Simulation summary

A surface Ti atom (bonded to 5 O, and to Cl of the adsorbate; 0.7 Å below the adsorbate-free surface's top heavy atom; one of 2 alike) beside intact adsorbed TaCl5 on clean anatase TiO2(101) surface (coverage 0.86 per nm²) was studied in r²SCAN ΔSCF on r²SCAN+rVV10 geometries (remark: its lab check passed, but had no case like this; its calibration, in a metal, may not carry over; less sure, as electrons probably drifted into a level that the hole pulls down; less sure for a transition metal in a compound), where its Ti 2p3/2 core-level binding energy (CLBE, from the surface's pre-adsorption vacuum level, aligned to one measured peak) equals 463.30 eV.
A surface Ti atom (bonded to 5 N, and to Cl of the adsorbate; level with the adsorbate-free surface's top heavy atom; one of 5 alike) beside the adsorbed product of the step WCl5 → WCl4* + Cl* on bare TiN(100) surface (coverage 0.86 per nm²) was studied in RPBE ΔSCF on r²SCAN+rVV10 geometries (remark: its lab check passed, but had no case like this; may be in another magnetic state; its calibration, in a metal, may not carry over; the product may have lower forms), where its EB(Ti 2p3/2) (EF = 0, calibrated to one experimental line) equals 454.94 eV.